Computed values

r2SCAN+rVV10 gives a (110) slab of copper tantalum telluride (Cu3TaTe4) (space group P-43m) a surface energy per unit area of 0.71 J/m².

r2SCAN predicts that intermetallic Sc3CoGa2 (102) (space group P4/mmm) has a work function φ of 3.62 eV.

r2SCAN+rVV10 predicts that InAl3S4 (space group P63/mmc) has a bulk modulus K of 34 GPa.

r2SCAN+rVV10 gives InCdHg2AgTeS4 (space group C2221) a magnetic moment per atom of 0.00 μB/atom.